{"formula": "ordered Mg0.875Hg0.125O", "sg": "Cmmm, no. 65", "xc": "DFT (PBEsol)", "volume per atom [Å³ per atom]": 10.1}